Computed values

Task: estimate the PBEsol result for Ge-site Sn in spinel Mg2GeO4 (site fraction 1/8).
Answer: ΔE_sub 0.69 eV

Task: estimate the MS1 result for Pb-site Ca in rock-salt PbSe (site fraction 1/16) (remark: doubtful: it includes the strain energy of another functional's geometry).
Answer: ΔE_sub -3.18 eV

Q: What does r2SCAN+D3(BJ)-ATM give for Ti-site In in Pd3Ti2 [#12] (site fraction 1/12) (remark: doubtful: it includes the strain energy of another functional's geometry)?
A: The ΔE_sub is -0.06 eV.

Task: estimate the HSE06 result for O-site F (site 3 of 6) in V3BaO8 [#11] (site fraction 1/32).
Answer: ΔE_sub -0.01 eV

Q: What does r2SCAN give for As-site Se in AlB3P3As [#6] (site fraction 1/8)?
A: The ΔE_sub is 1.24 eV.

Q: What does mBEEF give for Sc-site Hf in In2ScN3 [#164] (site fraction 1/4) (remark: doubtful: it includes the strain energy of another functional's geometry)?
A: The ΔE_sub is 1.27 eV.

Task: estimate the PBEsol result for Pb substituting for Ti in SrTiF5 [C2/c] (1 in 4).
Answer: ΔE_sub 2.39 eV

Q: What does SOGGA give for vanadium-site Al in VInO4 [#63] (site fraction 1/6) (remark: doubtful: it includes the strain energy of another functional's geometry)?
A: The ΔE_sub is 4.22 eV.

Task: estimate the r2SCAN+rVV10 result for W substituting for Mo in Mo2CrMn3 [R-3m] (1 in 8) (remark: doubtful: the cells may be in different spin or electronic states, so their differences needn't come from the stated change).
Answer: ΔE_sub -2.02 eV

Task: estimate the r2SCAN+SOC result for Zn-site Pt in ZnCu2GeTe4 [#121] (site fraction 1/4) (remark: doubtful: it includes the strain energy of another functional's geometry).
Answer: ΔE_sub 1.06 eV

Q: What does PBEsol+D3(BJ) give for As-site Bi (site 3 of 5) in ordered In0.5Ga0.5P0.375As0.625 [#6] (site fraction 1/10) (remark: doubtful: it includes the strain energy of another functional's geometry)?
A: The ΔE_sub is 1.06 eV.

Q: What does r2SCAN+rVV10 give for W-site Au in WP2 [#36] (site fraction 1/12) (remark: doubtful: it includes the strain energy of another functional's geometry)?
A: The ΔE_sub is 3.60 eV.

Task: estimate the HSE06 result for Pt-site Fe in Cu9NiPt2 [#164] (site fraction 1/6).
Answer: ΔE_sub 0.88 eV

Q: What does r2SCAN+D3(BJ)-ATM give for Sr-site K in MoSr3O6 [#148] (site fraction 1/12) (remark: doubtful: it includes the strain energy of another functional's geometry)?
A: The ΔE_sub is 4.60 eV.

Q: What does PBEsol give for Y-site Hf in PdYGe2 [#11] (site fraction 1/8)?
A: The ΔE_sub is 1.59 eV.

Task: estimate the PBEsol result for Ag-site Pb (4-fold site) in Ag3PdBa2Sb4 [#115] (site fraction 1/12).
Answer: ΔE_sub 0.86 eV

Q: What does r2SCAN+rVV10+SOC give for Zn-site Cd in ZnIrMg6 [#139] (site fraction 1/9) (remark: doubtful: it includes the strain energy of another functional's geometry)?
A: The ΔE_sub is 0.13 eV.

Q: What does mBEEF give for Lu substituting for W in wolframite-type MgWO4 [P2/c] (1 in 8) (remark: doubtful: it includes the strain energy of another functional's geometry)?
A: The ΔE_sub is 3.58 eV.

Task: estimate the PBEsol result for Sb-site Te (site 4 of 4) in In4CdSb4S [#8] (site fraction 1/12) (remark: doubtful).
Answer: ΔE_sub -0.12 eV

Q: What does PET-OMat-S+D3(BJ) (machine-learned potential) give for Sn substituting for Bi in Cs2Rb2HgBi2 [R-3m] (1 in 8)?
A: The ΔE_sub is 0.75 eV.

Task: estimate the BEEF-vdW result for Y-site Ta (15-fold site) in Co12Y2P7 [#174] (site fraction 1/4) (remark: doubtful: it includes the strain energy of another functional's geometry).
Answer: ΔE_sub 1.72 eV

Task: estimate the HSE06 result for Mg-site Pd (4-fold site) in Mg2SiO4 [#36] (site fraction 1/12).
Answer: ΔE_sub 5.59 eV

Task: estimate the PBEsol result for N-site S (site 1 of 2) in TiY5N6 [#12] (site fraction 1/18).
Answer: ΔE_sub 0.55 eV

Q: What does r2SCAN give for Sb-site Fe (site 2 of 3) in SbTe [#164] (site fraction 1/24) (remark: doubtful: it includes the strain energy of another functional's geometry)?
A: The ΔE_sub is 0.52 eV.

Task: estimate the PBEsol+D3(BJ) result for Au-site Cd in Zn2AuBaGe [#107] (site fraction 1/5) (remark: doubtful: it includes the strain energy of another functional's geometry).
Answer: ΔE_sub 0.75 eV

Q: What does r2SCAN+SOC give for S-site N (site 1 of 3) in MoTa4S3Se7 [#8] (site fraction 1/9) (remark: doubtful: it includes the strain energy of another functional's geometry)?
A: The ΔE_sub is 1.49 eV.

Task: estimate the r2SCAN result for Al-site Ge (next to 4 As) in ordered Ga0.25Al0.75P0.5As0.5 [#115] (site fraction 1/12).
Answer: ΔE_sub 2.04 eV

Q: What does r2SCAN give for Ti-site Y in B11 AgTi [#129] (site fraction 1/16)?
A: The ΔE_sub is 0.82 eV.

Task: estimate the HSE06 result for S-site Cl in lautite (CuAsS) [#62] (site fraction 1/8).
Answer: ΔE_sub 0.71 eV

Task: estimate the MACE-MPA-0 (machine-learned potential) result for Pb-site Sb (site 7 of 9) in Pb5Ge3O11 [#143] (site fraction 1/15).
Answer: ΔE_sub 0.22 eV

Q: What does HSE06 give for Sr-site K in Pt7CaSr2Si2 [#12] (site fraction 1/6)?
A: The ΔE_sub is 1.74 eV.

Q: What does HSE06 give for As-site Sn in ZnCsAs [#12] (site fraction 1/12) (remark: doubtful: it includes the strain energy of another functional's geometry)?
A: The ΔE_sub is 1.88 eV.